DFT results

- V$_{4}$Rh$_{4}$Ga$_{2}$BiSb (I$\bar{4}$, No. 82), on the lattice of Nb4Rh4Ga2BiSb: r2SCAN meta-GGA lowest optical phonon at the zone centre (negative if imaginary) 69.47 cm⁻¹
- CuGa2S4 (I-4): r2SCAN meta-GGA volume 20.2 Å³/atom
- sodium iodate (P6$_{3}$, No. 173): HSE06 hybrid DFT calculated band gap 5.46 eV
- RbNaBr$_{2}$ (R$\bar{3}$m, No. 166): HSE06 hybrid DFT calculated band gap 5.22 eV
- AgCuIn$_{2}$ (Amm2, No. 38): optB88-vdW (remark: doubtful: it includes the strain energy of another functional's geometry) formation energy 0.05 eV/atom
- Fr$_{3}$At$_{2}$IBr$_{3}$Cl$_{3}$ (Cm, No. 8): DFT (PBEsol) bulk modulus 11 GPa
- scandium sesquiselenide (P2$_{1}$/m, No. 11): DFT-LDA bulk modulus 48 GPa
- Pd$_{3}$Cd (Pm$\bar{3}$m, No. 221): revTPSS density of states within about 0.2 eV of the Fermi level 0.937 states/eV per atom